- tetragonal SnGeSi4(100) surface (I-4m2), film thickness: 8.0 Å, termination: H: HSE z_max − z_min of the non-H nuclei in the slab 6.160 Å, d_min (non-H atoms only) 2.339 Å
- orthorhombic Ga2In3PSb4 (Imm2): r²SCAN mean density of states in a window of roughly ±0.4 eV centred on EF 0.044 states/eV per atom
- tetragonal Pd5YSi (P4/mmm), neutral palladium vacancy (V_Pd) (11-fold site), 28-atom simulation cell: LDA mean density of states in a window of roughly ±0.4 eV centred on EF 0.192 states/eV per atom
- tetragonal Co2CaSiP (I4mm): GGA-PBEsol K0 131 GPa
- rhombohedral Zn2Au4LaMg (R-3m), lithium at the magnesium position (Li_Mg), 1 out of 4: HSEsol mean density of states in a window of roughly ±0.4 eV centred on EF 0.367 states/eV per atom
- half-Heusler TaCoSn (F-43m), Mo substituting for Ta, 1 in 8: r²SCAN length of lattice vector a 5.914 Å, mean distance between the dopant and its 4 nearest neighbours 2.539 Å, change in average atomic volume -0.409 %
- Li2CaBr4 (C2/m), (110) surface, 8.1 Å film: HSE electron affinity 2.2 eV
- defect wurtzite HC2N3(110) surface, film 11.6 angstroms in thickness: TASK calculated direct band gap 4.112 eV
- Ag5MgSr, (100)-oriented film, roughly 7 Å in thickness, outermost Ag sites occupied by Au: HSE (remark: doubtful) mean density of states in a window of roughly ±0.2 eV centred on EF 0.318 states/eV per atom
- B1 neodymium monophosphide(001) surface, film 11.5 angstroms in thickness: r²SCAN (remark: doubtful: the cell isn't fully relaxed) magnetic moment 1.5 μB/atom
- ZnTa2O6 (P42/mnm): MACE-MPA-0 (machine-learned potential) second-order elastic constant C44 75.52 GPa, polycrystalline Poisson's ratio ν (Hill average) 0.301, isotropic aggregate VP 6.005 km/s, transverse elastic wave velocity in the polycrystal 3.206 km/s, elastic-constant Debye temperature TD 467.1 K
- Sc2InAlN4 (Cmmm), Zn substituting for Al, 1 in 6: HSE substitution energy E_sub 4.1 eV